Computed values

tetragonal ordered AgGa0.5Al0.5Se2 (space group I-4, no. 82), Zn_{Al}, on 1 of 4 sublattice sites by DFT (r2SCAN) -> unit-cell edge length a 6.000 Å, lattice constant c 10.97 Å, doped-site bond distance d_avg, averaged over the 4 nearest neighbours 2.435 Å, atomic volume change ΔΩ/Ω_0 -0.121 %
tetragonal Ag2MnS4Si (space group I-42m, no. 121) by LDA+U+SOC -> net magnetization 0.6 μB per atom